First-principles data

harmonic transition-state theory on RPBE//rev-vdW-DF2 predicts that the reaction Ru(CH2CHCHCH2)(PhEt)* → Ru(CH2CHCHCH)(PhEt)* + H* on Ru(0001) precovered with 1.3 PhEt per nm² (1.59 nm² cell, PhEt: ethylbenzene) (remark: an adsorbate's ring lies on the surface, and has nearly left its metal; may be too fast, as any rise to the separated fragments isn't counted; the reactant is unbound in this method, so this means little) has a log10 of the forward rate constant in s⁻¹ (200 °C) of 7.1, a log10 of the forward rate constant in s⁻¹ (300 °C) of 8.0 and a log10 of the forward rate constant in s⁻¹ (400 °C) of 8.6.
harmonic transition-state theory on r²SCAN+rVV10//rev-vdW-DF2 predicts that the dissociation of adsorbed Ir(CH$_{2}$CHCH$_{2}$)(CO)$_{3}$ into adsorbed Ir(CH$_{2}$CCH$_{2}$)(CO)$_{3}$ and H on O-precovered Ir(211) (7.7 O atoms per nm²) (lateral cell area: 1.82 nm²) (remark: the same calculation in rev-vdW-DF2 missed its lab check on clean surfaces' barriers; an adsorbed state may be short-lived; it may split as it lands; the barrier may be too high, as the path starts above the reactants' lowest state; may be too fast, as any rise to the separated fragments isn't counted) has a log10 of the forward rate constant in s⁻¹ (200 °C) of 6.8, a log10 of the forward rate constant in s⁻¹ (300 °C) of 7.8 and a log10 of the forward rate constant in s⁻¹ (400 °C) of 8.6.
harmonic transition-state theory on optB88-vdW//rev-vdW-DF2 gives the dissociation of adsorbed NH$_{3}$ into adsorbed NH$_{2}$ and H on Rh(211) with 1.7 preadsorbed Cp ligands per nm² (lateral cell area: 1.78 nm²) (remark: the same calculation in rev-vdW-DF2 missed its lab check on clean surfaces' barriers; the search may have missed a lower arrangement of the layer) a log10 of the forward rate constant in s⁻¹ (200 °C) of 4.5, a log10 of the forward rate constant in s⁻¹ (300 °C) of 5.8, a log10 of the forward rate constant in s⁻¹ (400 °C) of 6.7 and a log10 of the backward rate constant in s⁻¹ (300 °C, per site at unit coverages) of 1.5.